Simulation summary

| Compound | Symmetry | Theory | Result |
|---|---|---|---|
| Ni1 O7 P2 | P-1, no. 2 | r²SCAN+U | electrons per atom (filled shells, Ni 3d) 8.1; band centre from the valence band top (filled shells, Ni 3d) -2.55 eV; electrons per atom (filled shells, P 3p) 1.0; band centre from the valence band top (filled shells, P 3p) -5.28 eV; electrons per atom (filled shells, O 2p) 4.9; band centre from the valence band top (filled shells, O 2p) -3.03 eV |
| As1 O5 S1 | P-1, no. 2 | r²SCAN | electrons per atom (filled shells, As 4s) 1.2; band centre from the valence band top (filled shells, As 4s) -8.60 eV; electrons per atom (filled shells, As 4p) 1.3; band centre from the valence band top (filled shells, As 4p) -6.99 eV; electrons per atom (filled shells, S 3p) 1.2; band centre from the valence band top (filled shells, S 3p) -7.46 eV |